Calculations on NH₃* dissociation to NH₂* and H* on the Ru(0001) surface with 1.9 preadsorbed EtCp ligands per nm² (1.59 nm² cell) with rev-vdW-DF2 (remark: this method missed its lab check on clean surfaces' barriers) yield an activation barrier from the adsorbed reactant of 1.11 eV, a reverse activation barrier from the separately adsorbed products of 1.44 eV and an energy of the transition state relative to the gas-phase reactant of 0.31 eV.

Calculations on the reaction Mo(Cp)* → Mo(cyclo[CCHCHCHCH])* + H* on Mo(321) with optB88-vdW//rev-vdW-DF2 (remark: the same calculation in rev-vdW-DF2 missed its lab check) yield an activation barrier from the adsorbed reactant of 0.51 eV.